DFT results

RPBE//rev-vdW-DF2 gives AlH2(acac) adsorbed on Ru(0001) (acac: acetylacetonate) (remark: the same calculation in rev-vdW-DF2 missed its lab check) an adsorbate binding energy (negative = attractive) of -2.16 eV and an E_form using solid Al and CH4, H2O and H2 gases as references of 3.02 eV.
r2SCAN+rVV10 gives the reaction SiMe3(NMe2) → SiMe3* + NMe2* (dissociative adsorption) on clean InAs(110) (A = 1.57 nm² per surface cell) (remark: this method missed its lab check on barriers) a surface reaction barrier from the adsorbed reactant, E_act of 1.63 eV, a ΔE‡ measured from the infinitely separated reactants of 0.51 eV, an energy barrier of the reverse step of 0.81 eV and an overall reaction barrier, maximum energy rise from any state to a subsequent state of 1.63 eV.